DFT results

## Ge2SbBiSe5, sheet, two layers, turned 180°, Se over Sb
r2SCAN+rVV10 results
bilayer E_bind per unit area: 0.295 J m-2

## CdMnO2 (P3m1)
DFT (LDA) results
remark: not the ground state
V/N: 13.8 Å^3/atom

## Zr2CN (P-6m2), 4 + 4 superlattice
PET-OMAD-S (machine-learned potential) results
V/N: 12.2 Å^3/atom

## Ni3SeS (P3, no. 143), 3 + 3 superlattice
PET-OMat-S (machine-learned potential) results
enthalpy of formation: -0.30 eV atom⁻¹